r2SCAN meta-GGA run on an O vacancy near the interface of amorphous SiO2 on β-Ga2O3(-201), 6.1 Å into the β-Ga2O3 from interface 1, total charge 0, reaction: the O vacancy + H2 → 2 H on its cations (remark: one path at one site in one model; the H2 is bound to the site; not checked against measurements) finished: apparent activation energy relative to the separated neutral site and gas-phase H2 = 2.23 eV, final-state energy relative to the isolated neutral site and gas-phase H2 = 0.60 eV